Computed values

substitutional O on the P site in freestanding single-layer black phosphorus by rev-vdW-DF2 → thermodynamically stable charge state with the Fermi level at mid-gap 0.00 e
a vacancy of B beside an adatom of H in free-standing monolayer h-BN by HSE06 (remark: a charge is only barely stable) → thermodynamically stable charge state with the Fermi level at mid-gap -1 e, most positive thermodynamically stable charge 0.00 e, most negative stable charge state -2 e
silicon occupying an interior nitrogen site in suspended monolayer WSi2N4 by r²SCAN+rVV10 → thermodynamically stable charge state with the Fermi level at mid-gap -1 e
vanadium on Mo's site in free-standing monolayer MoS2 (2H) under 2% biaxial compression by dielectric-dependent range-separated hybrid r²SCAN → thermodynamically stable charge state with the Fermi level at mid-gap -1 e, most positive thermodynamically stable charge 1 e, most negative stable charge state -1 e
Cr interstitial within a freestanding 2H-WSe2 monolayer by rev-vdW-DF2 → thermodynamically stable charge state with the Fermi level at mid-gap 0.00 e
O on S's site in free-standing monolayer 1T-SnS2 by r²SCAN+rVV10 → thermodynamically stable charge state with the Fermi level at mid-gap 0.00 e
N substitutional at the Se site of freestanding single-layer GaSe by r²SCAN+rVV10 → thermodynamically stable charge state with the Fermi level at mid-gap -1 e
substitutional SH at the Se site in a freestanding InSe monolayer by dielectric-dependent range-separated hybrid r²SCAN → thermodynamically stable charge state with the Fermi level at mid-gap 1 e, most positive thermodynamically stable charge 1 e, most negative stable charge state -1 e